First-principles data

The band of the Si-H stretch of SiH bonded to four Si (one mode per cell) at the reacting site after the step SnH4(g) → SnH3* + H* (at an adatom and the nearest rest atom (bare Si and bare Si)) on clean Si(111)-2×2 with adatoms (cell area 1.5 nm²) was studied in r²SCAN+rVV10 (remark: not checked against measurements; this method's intensities are noisy on Si and Ge, and weak ones by twofold or more; the product may have lower forms), where its infrared intensity (per cell, field normal to the surface) equals 49 km/mol.
Within r²SCAN+rVV10, the band of the symmetric C-H stretch of CH3 bonded to Si (2 modes per cell) at the reacting site after the step O-H* + O-SiMe2(NMe2)* → (O)2SiMe2* + HNMe2 (earlier: SiMe2(NMe2)2 binds at O-H and loses NMe2 as HNMe2) on amorphous SiO2 surface with 4.1 OH groups per nm² (cell area 1.5 nm²) (remark: not checked against measurements; one small patch, and a learned potential made the glass; the product may have lower forms) is found to have an infrared intensity (per cell, field normal to the surface) of 0.5 km/mol.
The band of the scissor of NH2 bonded to Hf and Si (one mode per cell) at the reacting site after the step N-H* + Hf(NMe2)4 → N-Hf(NMe2)3* + HNMe2 on β-Si3N4(0001) with 6.0 NH2 and 6.0 NH per nm² (1.5 nm² cell) was studied in r²SCAN+rVV10 (remark: not checked against measurements; the product may have lower forms), where its infrared intensity (per cell, field normal to the surface) equals 5.4 km/mol.
The band of the scissor of SiH2 bonded to two Ge (one mode per cell) at the reacting site before the step Cl* + H* → HCl(g) (with both atoms from the first of two neighbouring top atoms that aren't dimerised (SiH-Cl and SiH-H); each site atom also has an outer H) on otherwise H-covered Ge(001)-2×1, with its top layer of Si (cell area 2.6 nm²) was studied in rev-vdW-DF2 (remark: not checked against measurements), where its infrared intensity (per cell, field normal to the surface) equals 18 km/mol.
The band of the Al-N stretch of NH2 bonded to Al (mixed with the motion of the slab's own bonds; 2 modes per cell) at the reacting site before the step N-H* + HfCl4 → N-HfCl3* + HCl on NH2/H-terminated AlN(10-10) (one NH2 on each surface Al, one H on each surface N) (cell area 0.9 nm²) was studied in rev-vdW-DF2 (remark: not checked against measurements), where its infrared intensity (per cell, field normal to the surface) equals 0.2 km/mol.
Within r²SCAN+rVV10, the band of the Al-O stretch of OH bonded to two Al and Hf (mixed with the motion of the slab's own bonds; Hf-O stretch of OH bonded to Hf; one mode per cell) at the reacting site after the step O-HfCl3* + H2O → O-HfCl2(OH)* + HCl (earlier: HfCl4 binds at O-H and loses Cl as HCl) on hydroxylated α-Al2O3(0001) surface with 15.3 bridging OH groups per nm² (cell area 1.4 nm²) (remark: not checked against measurements; the product may have lower forms; less sure, as it couples to atoms that were held) is found to have an infrared intensity (per cell, field normal to the surface) of 0.1 km/mol.
The band of the bend of CH bonded to two C (mixed with the skeletal bend at CH bonded to two C; skeletal bend at C bonded to two C and N; the 9th highest in wavenumber of 9 such; one mode per cell) at the reacting site after the step OH* + aniline → NHPh* + H2O on HfO2(-111) (monoclinic, hydroxylated, terminal OH 2.3/nm², bridging OH 2.3/nm²) (cell area 1.3 nm²) was studied in r²SCAN+rVV10 (remark: not checked against measurements; the product may have lower forms), where its infrared intensity (per cell, field normal to the surface) equals 12 km/mol.